First-principles data

Compound & System & Method & Remark & Result \\
\hline
originally bare GaN(10$\bar{1}$0) in which 4.1 N per nm² were replaced by 3 Br apiece & reaction N(surface) + 3/2 Br2(g) → 3 Br(surface) + 1/2 N2(g), 0.99 nm² supercell & RPBE//r2SCAN+rVV10 & not checked against measurements; a rebuilt layer, which a real surface needn't reach & mean reaction energy (from zero up to this coverage) -3.11 eV \\
F-adsorbed Si(111) (θ = 2.6 F/nm², clean starting surface: 2×2 with adatoms and rest atoms) & reaction HF(g) → F(surface) + 1/2 H2(g), 1.53 nm² supercell & RPBE//r2SCAN+rVV10 & r2SCAN+rVV10 missed its lab check on metals; a rebuilt layer, which a real surface needn't reach & mean reaction energy (from zero up to this coverage) -1.76 eV \\
initially bare Al(100), after adsorbing 0.8 I per nm² & reaction 1/2 I2(g) → I(surface), 1.27 nm² cell & rev-vdW-DF2//r2SCAN+rVV10 & r2SCAN+rVV10 missed its lab check & mean reaction energy (from zero up to this coverage) -1.35 eV \\
initially bare Ag(100), after adsorbing 18.1 O per nm² & reaction 1/2 O2(g) → O(surface), 1.33 nm² cell & rev-vdW-DF2//r2SCAN+rVV10 & r2SCAN+rVV10 missed its lab check; a rebuilt layer, which a real surface needn't reach; the slab may be too thin & mean reaction energy (from zero up to this coverage) -0.43 eV; mean reaction energy (from 12.0 per nm² up to this coverage) -0.37 eV \\
tetragonal SrTiO$_3$(001) in a reconstructed, hydroxylated SrO-terminated form with OH shared between two Sr and lattice OH, after Br substitution of 3.3 OH nm⁻² & reaction OH(surface) + HBr(g) → Br(surface) + H2O(g), 1.21 nm² supercell & r2SCAN+rVV10 & not checked against measurements & mean reaction energy (from zero up to this coverage) -1.07 eV; mean reaction energy (from 1.7 per nm² up to this coverage) -0.93 eV \\
initially bare 4H-SiC(11$\bar{2}$0) after adsorption of 29.8 H per nm² & reaction 1/2 H2(g) → H(surface), 1.07 nm² supercell & rev-vdW-DF2//r2SCAN+rVV10 & r2SCAN+rVV10 missed its lab check on metals; a rebuilt layer, which a real surface needn't reach & mean reaction energy (from zero up to this coverage) -0.60 eV; mean reaction energy (from 22.4 per nm² up to this coverage) -0.09 eV \\
N-adsorbed InP(110) (θ = 4.1 N/nm², initially adsorbate-free surface) & reaction N(g) → N(surface), 1.47 nm² supercell & RPBE//r2SCAN+rVV10 & r2SCAN+rVV10 missed its lab check on metals; a rebuilt layer, which a real surface needn't reach & mean reaction energy (from zero up to this coverage) -4.54 eV \\
rearranged form of hydroxylated hexagonal La2O3(0001), with OH, after adsorbing 5.0 HCl per nm² & reaction HCl(g) → HCl(surface, split or whole), 1.20 nm² cell & rev-vdW-DF2//r2SCAN+rVV10 & not checked against measurements; a rebuilt layer, which a real surface needn't reach & mean reaction energy (from zero up to this coverage) -2.01 eV; mean reaction energy (from 3.3 per nm² up to this coverage) -1.89 eV \\